Simulation summary

## gas-phase abstraction Rh(acac)3 + OH → Rh(CH3C(O)CHC(CH2)O)(acac)2 + H2O, acac: acetylacetonate
PW6B95-D3(BJ)//ωB97X-D3(BJ) results
remark: the same calculation in ωB97M-V missed its lab check on transition metals' reaction enthalpies
Δ<sub>r</sub>H(298 K): -97.3 kJ/mol

## exchange reaction MoOCl<sub>3</sub>(g) + AlH(CH<sub>3</sub>)<sub>2</sub>(g) → MoH(O)Cl<sub>2</sub>(g) + Al(CH<sub>3</sub>)<sub>2</sub>Cl(g)
ωB97M-V//ωB97X-D3(BJ) results
remark: not checked against measurements
Δ<sub>r</sub>H(298 K): -91.6 kJ/mol
reaction Gibbs free energy (T = 100 °C, p = 1 bar): -91.4 kJ/mol
reaction Gibbs free energy (T = 200 °C, p = 1 bar): -91.8 kJ/mol
reaction Gibbs free energy (T = 300 °C, p = 1 bar): -92.2 kJ/mol
reaction Gibbs free energy (T = 400 °C, p = 1 bar): -92.6 kJ/mol

## gas-phase reaction Al(CH3CH(CH3)O)(CH3)2 + Si(NH2)(OSiH3)3 → Al(CH3)2(NH2) + Si(OSiH3)3(OCH(CH3)2), second reactant: a molecular model of an amino group on oxide; surface modeled: silicon oxynitride
ωB97M-V//ωB97X-D3(BJ) results
remark: not checked against measurements
Δ<sub>r</sub>H(298 K): -8.0 kJ/mol
reaction Gibbs free energy (T = 100 °C, p = 1 bar): 3.7 kJ/mol
reaction Gibbs free energy (T = 200 °C, p = 1 bar): 6.8 kJ/mol
reaction Gibbs free energy (T = 300 °C, p = 1 bar): 9.9 kJ/mol
reaction Gibbs free energy (T = 400 °C, p = 1 bar): 12.9 kJ/mol

## protolytic cleavage of a ligand from TiI4 by HN(CH3)2 yielding Ti(N(CH3)2)I3 and HI in the gas phase
r2SCAN-D4//ωB97X-D3(BJ) results
remark: the same calculation in ωB97M-V missed its lab check on transition metals' reaction enthalpies
Δ<sub>r</sub>H(298 K): 24.0 kJ/mol

## gas-phase reaction HfCp2Cl2 + SiH(OSiH3)3 → HfHCp2Cl + SiCl(OSiH3)3, second reactant: a molecular model of a hydride; surface modeled: silica
ωB97M-V//ωB97X-D3(BJ) results
remark: not checked against measurements
Δ<sub>r</sub>H(298 K): 64.1 kJ/mol
reaction Gibbs free energy (T = 100 °C, p = 1 bar): 53.7 kJ/mol
reaction Gibbs free energy (T = 200 °C, p = 1 bar): 51.5 kJ/mol
reaction Gibbs free energy (T = 300 °C, p = 1 bar): 49.5 kJ/mol
reaction Gibbs free energy (T = 400 °C, p = 1 bar): 47.5 kJ/mol

## the gas-phase reaction Si(CH3)3(OH) → Si(CH2)(CH3)2(OH) + H
ωB97M-V//PBE0-D3(BJ) results
remark: not checked against measurements
Δ<sub>r</sub>H(298 K): 424.1 kJ/mol

## exchange reaction WCl<sub>6</sub>(g) + Al(CH<sub>3</sub>)<sub>3</sub>(g) → W(CH<sub>3</sub>)Cl<sub>5</sub>(g) + Al(CH<sub>3</sub>)<sub>2</sub>Cl(g)
CCSD(T)//ωB97X-D3(BJ) results
remark: not checked against measurements
Δ<sub>r</sub>H(298 K): -67.6 kJ/mol

## the gas-phase protolysis Ir(EtCp)(cod) + N2H4 → Ir(NH2NH)(cod) + EtCpH, EtCpH: 1-ethylcyclopentadiene, cod: 1,5-cyclooctadiene
r2SCAN-D4//ωB97X-D3(BJ) results
remark: the same calculation in ωB97M-V missed its lab check on transition metals' reaction enthalpies
Δ<sub>r</sub>H(298 K): 128.5 kJ/mol

## gas-phase reaction RuOF3 → RuF3 + O
PBE0-D3(BJ) results
remark: not checked against measurements
Δ<sub>r</sub>H(298 K): 375.8 kJ/mol
entropy change on reaction at a temperature of 298 K and a pressure of 1 bar: 138 J/(mol K)

## the gas-phase reaction Ti(NMe2)3(OtBu) → Ti(NMe2)3(OH) + Me2C=CH2
ωB97M-V//PBE0-D3(BJ) results
remark: not checked against measurements
ΔH<sub>rxn</sub> at 298 K: 75.0 kJ/mol
reaction free energy at 298 K and 1 bar: 19 kJ/mol
reaction free energy at 500 K and 1 bar: -22 kJ/mol
reaction free energy at 700 K and 1 bar: -63 kJ/mol

## gas-phase reaction BCl2(OMe) → BHCl2 + HCHO
r2SCAN-D4//PBE0-D3(BJ) results
remark: not checked against measurements
ΔH<sub>rxn</sub> at 298 K: 230.5 kJ/mol

## the gas-phase reaction Rh(EtCp)(chd) + NH3 → Rh(NH2)(chd) + EtCpH, chd: 1,3-cyclohexadiene
ωB97M(2)//PBE0-D3(BJ) results
remark: not checked against measurements
ΔH<sub>rxn</sub> at 298 K: 227.9 kJ/mol